1. CeYbSi2O7 (space group C2, no. 5): r2SCAN+U resistivity times mean free path along worst axis 937 ×10⁻¹⁶ Ω m²
2. La2CuSnSe5 (space group Cmc2_1, no. 36), 119Sn Mössbauer resonance: r2SCAN+rVV10 isomer shift against CaSnO3 or SnO2 (Sn) 2.96 mm/s, quadrupole splitting (Sn) 0.15 mm/s, field gradient Vzz (Sn) -1.81 ×10²¹ V/m², field gradient's asymmetry (Sn) 0.46
3. La2PdAu3In4 (space group P-4m2, no. 115): r2SCAN unscreened plasma energy of free electrons 4.43 eV, least unscreened plasma energy over polarisations 3.82 eV, lowest plasmon 10.62 eV, plasmonic quality −ε1/ε2 at 633 nm 0.58, sunlight absorbed by an opaque piece 39 %, daylight through a 10 nm film 39 %
4. LaCeGeCl2 (space group P3m1): r2SCAN+rVV10 volume 29 Å³ per atom
5. Pd7As (space group Fm-3m): r2SCAN energy of formation -0.1 eV per atom
6. NdGeBO5 (space group P2_1/c, no. 14): r2SCAN (remark: 4f levels left out) gap slope with pressure 55.5 meV/GPa, computed gap slope with log volume -7.63 eV, computed least direct gap slope with log volume -7.92 eV, hydrostatic bulk modulus 137 GPa
7. YRhAg2 (space group P4/mmm, no. 123): r2SCAN wavelength (dip in reflectance) 440 nm, reflectance (dip in reflectance) 52 %
8. TiVNi (space group P4/nmm): r2SCAN states at the Fermi level per eV per atom of its element (Ti 3d) 0.74, states at the Fermi level per eV per atom of its element (V 3d) 0.98, states at the Fermi level per eV per atom of its element (Ni 3d) 0.36